Calculated properties

PBE0-D3(BJ) gives the gas-phase reaction VMeCl3 → VCl3 + Me a bond dissociation enthalpy at 298 K of 168.3 kJ/mol and a reaction entropy at 298 K and 1 bar of 152 J/(mol K).
r2SCAN-D4//PBE0-D3(BJ) gives the gas-phase reaction MoO2Cl2(NCMe) → MoO2Cl2 + MeCN (NCMe: acetonitrile) (remark: this method missed its lab check) a bond dissociation enthalpy at 298 K of 32.5 kJ/mol.
ωB97M(2)//PBE0-D3(BJ) gives the gas-phase reaction GeCl4(NCMe) → GeCl4 + MeCN (NCMe: acetonitrile) (remark: not checked against measurements; a ligand is only loosely held) a bond dissociation enthalpy at 298 K of 7.1 kJ/mol.
ωB97M(2)//PBE0-D3(BJ) predicts that the gas-phase reaction HfF2(OH)2 → HfF2(OH) + OH (remark: not checked against measurements) has a bond dissociation enthalpy at 298 K of 549.2 kJ/mol.